wurtzite ZnO with Na on 16.7% of the cation sites and Ga on 16.7% of the cation sites (stress-free, one quasi-random Zn32Na8Ga8O48 cell, single domain) was studied in DFT (LDA) (remark: not checked against measurements; the gap is narrow, which makes responses unsure), where its elastic stiffness coefficient c11 (Voigt notation) equals 181 GPa, its elastic stiffness coefficient c12 (Voigt notation) equals 109 GPa, its elastic stiffness coefficient c13 (Voigt notation) equals 97 GPa, its elastic stiffness coefficient c33 (Voigt notation) equals 177 GPa and its elastic stiffness coefficient c44 (Voigt notation) equals 35 GPa.
Zn on C's site in C [Fd-3m] (charge +1, 3 unpaired electrons) was studied in DFT-PBEsol (remark: its small supercell probably lowers the symmetry; from a small supercell, whose images affect the defect strongly), where its Zn-C bond length (4 nearest C atoms) equals 1.81 Å and its stretching force constant between zinc and each of its 4 nearest carbon atoms equals 19.0 eV/Å².